DFT results

SnTi2 (space group P63/mmc), under uniaxial strain of +3% in the [11-20] direction by DFT-PBEsol => theoretical energy gap 0.00 eV
PbLi2Si (space group F-43m) by DFT-HSE06 => theoretical energy gap 0.00 eV
GaCoNiRu (space group F-43m) by r2SCAN-L => theoretical energy gap 0.00 eV
BiOI, two-dimensional crystal, under an in-plane biaxial strain of +1.5% by HSE06@PBE => theoretical energy gap 2.18 eV